DFT results

EtSH adsorbed on hydroxylated bixbyite In2O3(111), with 3.4 bridging OH per nm², adsorbed without dissociation, 0.56/nm²
functional: r2SCAN+rVV10
remark: at best metastable, as a reacted form is lower in r2SCAN+rVV10
shortest bond from adsorbate S to surface In: 2.80 Å